Computed values

When the product complex of the gas-phase protolysis Ni(CH2CHCH2)Cp + CH3SH → Ni(CH2CHCH2)(CH3S) + CpH (singlet) is calculated with ωB97M-V//ωB97X-D3(BJ) (remark: not checked against measurements), the enthalpy at 298 K relative to the separated reactants is 10.5 kJ/mol.
When an In atom (bonded to 5 O; 3.68 Å from the defect) at an O vacancy (charge +2; the missing O was bonded to 2 In, 1 Ga and 1 Zn; nearest metals In at 2.3 Å, In at 2.6 Å, Zn at 2.7 Å, Ga at 2.7 Å and In at 3.4 Å) in amorphous In-Ga-Zn oxide (In:Ga:Zn = 2:3:1) is calculated with HSE06 on r2SCAN geometries (remark: such values missed their lab check, which had only other elements; a learned potential made the glass), the quadrupole coupling C_Q of ¹¹⁵In is 107 MHz.
When gaseous CoCp(CO)(NH3) (name: ammine(carbonyl)(cyclopentadienyl)cobalt) is calculated with binary-encounter-Bethe (BEB) theory on G0W0 levels//ωB97X-D3(BJ) (remark: not checked against measurements; a ground state's spin is unsure), the total electron-impact ionization cross section at 8 eV is 0.345 Å², the total electron-impact ionization cross section at 10 eV is 1.29 Å², the total electron-impact ionization cross section at 12 eV is 2.29 Å², the total electron-impact ionization cross section at 15 eV is 4.45 Å², the total electron-impact ionization cross section at 20 eV is 8.81 Å² and the total electron-impact ionization cross section at 30 eV is 15.6 Å².
When the reaction Rh(C2H4)2(acac)* → Rh(CH3C(O)CHC(CH2)O)(C2H4)2* + H* on Rh(111) precovered with 11.4 Al per nm² (1.57 nm² cell, acac: acetylacetonate) is calculated with harmonic transition-state theory on RPBE//rev-vdW-DF2 (remark: the layer has a lower arrangement that the search missed; the barrier may be far too high, as the path may not begin at the reactant's lowest pose; the surface itself rearranges; the search may have missed a lower arrangement of the layer; may be too fast, as any rise to the separated fragments isn't counted), the log10 of the reaction probability per collision from the gas (300 °C) is -1.3.
When the band of the symmetric N-H stretch of weakly hydrogen-bonded NH2 bonded to Si (one mode per cell) at the reacting site after the step N-H* + N-HfCl3* → (N)2HfCl2* + HCl (earlier: HfCl4 binds at N-H and loses Cl as HCl) on β-Si₃N₄(0001) (NH₂: 6.0 nm⁻², NH: 6.0 nm⁻²) (simulation cell of 1.5 nm²) is calculated with GGA-PBEsol (remark: not checked against measurements; another conformer than in r2SCAN+rVV10; the product may have lower forms; rough, from few k-points), the infrared intensity (per cell, summed over both in-plane directions) is 110 km/mol.
We ran r2SCAN+rVV10//rev-vdW-DF2 on CH₂CHCCH(a) → CHCHCCH(a) + H(a) on the Al-terminated (100) face of NiAl (remark: not checked against measurements) and found that its reaction energy (each species adsorbed separately) is 0.12 eV.
When the reaction Si-CH3 + H2S → Si-SH + CH4 of one molecule with one Si-CH3 bond in hydrogenated amorphous silicon carbide (SiC:H) with 42% H (modelled as Si40C44H60) (at one 1.89 Å bond picked for a low product, with the attacked Si bonded to 4 C, and the leaving C to 3 H and 1 Si at angles of 104°, 109° and 122° to the bond) is calculated with rev-vdW-DF2 on r2SCAN+rVV10 geometries (remark: the same calculation in r2SCAN+rVV10 missed its lab check on reaction energies; the glass is a bond-switching model), the reaction energy (from the free gas and the empty glass, with the by-product removed to the gas, negative if favourable) is -0.94 eV.
When silicon-site tantalum in zinc-blende Si₀.₅Ge₀.₅ (F4̄3m) (an ordered alloy, charge 0, spin 1/2, about D2d symmetry, nucleus: Ge with 4 Si at 2.40 Å, 8.21 Å from the atom with the most spin, mean of 8 alike) is calculated with PBEsol on HSE06 geometries (remark: the isotropic part lacks core polarization), the isotropic ⁷³Ge hyperfine coupling a is -1.10 MHz and the axial ⁷³Ge hyperfine coupling b (A∥ = a + 2b) is -0.04 MHz.
We ran LAK with a full core hole on r2SCAN geometries on an O atom (neighbours Ga at 1.84 Å (which has 4 O), Ga at 1.85 Å (4 O), Zn at 2.10 Å (4 O)) in amorphous Ga-Zn mixed oxide with a molar Ga-to-Zn ratio of 5:1 (undefected host, quenched structure no. 2, broadening width 1 eV, energies corrected to reproduce the experimental peak in ZnO) (remark: not checked against measurements; a learned potential made the glass) and found that its peak cross-section of the O K-edge absorption (1st of 3 peaks) is 1.25 Mb, its peak cross-section of the O K-edge absorption (2nd of 3 peaks) is 0.88 Mb and its peak cross-section of the O K-edge absorption (3rd of 3 peaks) is 0.39 Mb.
We ran r2SCAN+rVV10 on the reaction Zr-O-H* + Zr(NMe2)4 → Zr-O-Zr(NMe2)3* + HNMe2 (next cycle's ligand exchange; following O-H* + ZrCl4 → O-ZrCl3* + HCl and then O-ZrCl3* + H2O → O-ZrCl2(OH)* + HCl and then O-ZrCl2(OH)* + H2O → O-ZrCl(OH)2* + HCl and then O-ZrCl(OH)2* + H2O → O-Zr(OH)3* + HCl; the grafted Zr is bonded to one O and one OH of the surface) on α-cristobalite SiO2(101) with 4.9 single silanols per nm² (1.63 nm² cell) and found that its highest occupied level of the slab (before the step, relative to vacuum) is -7.68 eV, its lowest unoccupied level of the slab (before the step, relative to vacuum) is -1.26 eV and its change in the cell's outward dipole (at the transition state, from the surface before the step) is -0.08 e Å.
When an In atom (with a share of the trapped electrons; neighbours O at 2.15, 2.25 and 2.32 Å; nearest metal Ga at 2.67 Å; 3.34 Å from the defect) at interstitial H (charge -1; as a hydroxyl; nearest metals Ga at 2.4 Å, Ga at 2.5 Å, In at 2.6 Å, In at 2.9 Å and Ga at 3.3 Å) in amorphous In-Ga-Zn oxide (In:Ga:Zn = 3:2:1) is calculated with LAK ΔSCF on r2SCAN geometries (remark: not checked against measurements; a learned potential made the glass; metals trap two of the electrons, and in HSE06 such forms are almost never as stable as charge +1; without the cell's charged background, about 0.2 eV higher per unit of positive charge), the core-level In 3d binding-energy shift (relative to its element's mean in the defect-free film) is -0.28 eV.
We ran RPBE//rev-vdW-DF2 on the elementary step Mo(cyclo[CCHCHCHCHCH])* → Mo* + cyclo[CCHCHCHCHCH]* over Mo₅Si₃(110) with Si termination (remark: this method puts whole depositions too far uphill) and found that its reaction energy (each species adsorbed separately) is 1.08 eV.
When V_O near the orthorhombic HfO₂(100)/amorphous Al₂O₃ interface (within a-Al₂O₃, 1.9 Å beyond interface 2, first shell of 3 Al) is calculated with HISS (remark: one site in one model; a metastable level in HSE06; not converged with the cell's size; the same calculation in HSE06 missed its lab check), the transition level above valence band of orthorhombic HfO2 (+1/0) is 3.72 eV.
We ran CCSD(T)//ωB97X-D3(BJ) on the abstraction reaction ScCl₃ + GeH₃ → ScCl₂ + GeH₃Cl in the gas phase (remark: the same calculation in ωB97M-V missed its lab check on transition metals' reaction enthalpies) and found that its reaction enthalpy at 298 K is 109.2 kJ/mol.
We ran HSE06 ΔSCF on a Si atom (bonded to 3 Si at 2.31 to 2.34 Å and 1 In at 2.52 Å; bonded to the added In; 5.2 Å into the Si from the interface) at In on Si's site with added H (charge 0; 3.2 Å into the Si from the interface) in a stack of SiO₂/Si(001) interface (remark: atoms' shifts narrowly missed their lab check; one small model of the interface; the frozen core made Si's shifts 12% too large in test molecules) and found that its core-level Si 2p binding-energy shift (relative to the mean line inside the Si without the defect) is -0.42 eV.
When an interstitial gold atom in 4H-carborundum (4H polytype, charge +2, spin 1/2, about Cs symmetry, nucleus: Si with 4 C at 1.84 to 1.89 Å, 1.84 Å from the atom with the most spin, mean of 2 alike) is calculated with HSE, the net spin on the atom (in its Voronoi cell) is 0.006 electrons, the net s spin on the atom (in its PAW sphere) is -0.003 electrons, the net p spin on the atom (in its PAW sphere) is -0.005 electrons and the net d spin on the atom (in its PAW sphere) is 0.009 electrons.
We ran DD-PBE0 on HSE06 geometries on the yttrium–yttrium complex (Y_Hf–Y_Hf) in zircon-type hafnium(IV) silicate (charge 0, spin 1, about C2h symmetry, nucleus: O with 1 Si at 1.61 Å, 1 Y at 2.20 Å and 1 Hf at 2.23 Å, 2.91 Å from the atom with the most spin, mean of 4 alike) and found that its isotropic ¹⁷O hyperfine coupling a is -2.89 MHz, its axial ¹⁷O hyperfine coupling b (A∥ = a + 2b) is -2.85 MHz and its net spin on the atom (in its Voronoi cell) is 0.033 electrons.
When Sn in place of one Ti atom in the top plane of the Ti(0001) surface is calculated with rev-vdW-DF2 (remark: this method missed its lab check on pure metals; magnetic, but relaxed without spin), the substitution energy (Sn taken from solid α-Sn, Ti returned to solid Ti) is -2.31 eV.
When the transition state of the gas-phase protolysis Ru(CH3)Cp(CO)2 + CH3CH2OH → Ru(CH3CH2O)Cp(CO)2 + CH4 (singlet reaction channel) is calculated with ωB97X-D3(BJ), the H-C distance (forming bond) is 1.30 Å and the H-C Mayer bond order (forming bond) is 0.56.
When the gas-phase protolysis TaClF4 + HCl → TaCl2F3 + HF is calculated with ωB97M-V//ωB97X-D3(BJ) (remark: this method missed its lab check on transition metals' reaction enthalpies), the reaction enthalpy at 298 K is 33.8 kJ/mol, the Gibbs energy of reaction at 100 °C and 1 bar is 35.0 kJ/mol, the Gibbs energy of reaction at 200 °C and 1 bar is 35.4 kJ/mol, the Gibbs energy of reaction at 300 °C and 1 bar is 35.7 kJ/mol and the Gibbs energy of reaction at 400 °C and 1 bar is 36.1 kJ/mol.
When aluminum-site bismuth in rhombohedral lanthanum aluminium oxide (R3̄c) (charge +2, atom: O with 1 Al at 1.89 Å, 1 Bi at 2.03 Å and 4 La at 2.51 to 3.11 Å, 2.0 Å from the defect) is calculated with HSE06 ΔSCF on r2SCAN geometries (remark: such values missed their lab check), the core-level O 1s binding-energy shift (relative to the perfect crystal) is 1.07 eV.
When a shorted capacitor of tetragonal (P4mm) PbZr0.5Ti0.5O3 (001) between Ir(001) electrodes (17 cation planes thick, ending in (Zr,Ti)O2, ordered alloy, fcc Ir strained to fit the film, abrupt single-domain model, at the interface that the polarization points toward) is calculated with r2SCAN+rVV10 (remark: not checked against measurements), the distance from the film's outermost cations to the electrode's first plane is 1.90 Å, the buckling of the electrode's first plane is 0.00 Å, the Bader charge of the nearer half of the electrode is -1.38 e/nm², the mean Bader charge of the film's outermost O is -1.21 e and the greatest height of the film's O beyond its outermost cations is -0.33 Å.
We ran r²SCAN on V_O with NH added, near the amorphous SiO₂/amorphous InGaZnO₄ interface (depth in a-SiO₂ = 0.3 Å, relative to interface 1) (remark: one site in one model; a metastable level in HSE06; the passivant doesn't stay bonded at the defect; includes a wider rearrangement of the stack; the same calculation in HSE06 missed its lab check) and found that its transition level above valence band of amorphous InGaZnO4 (+2/+1) is 0.78 eV.
We ran RPBE on r2SCAN geometries on the recoil ejection of Hf(OH) from the surface of amorphous HfO₂ surface with 6.7 OH per square nanometre (1.19 nm² cell, 0 K, initial velocity along the outward normal given to the whole Hf(OH) unit, which is anchored by 5 Hf-O bonds and whose Hf sits 3.64 Å below the top atom) (remark: not checked against measurements; a learned potential made the glass) and found that its frozen-atom removal energy (to take neutral Hf(OH) far away with every atom frozen) is 17.47 eV.